| formula | symmetry | functional | remark | mixing enthalpy with respect to C2/m In2Se5 and C2/m In2S5 [meV atom⁻¹] |
|---|---|---|---|---|
| In2Se3S2 | Cm | MS-PBEl | doubtful: it includes the strain energy of another functional's geometry | 36.14 |
| In2SeS4 | C2/m | r2SCAN+D4 | doubtful: it includes the strain energy of another functional's geometry | -63.86 |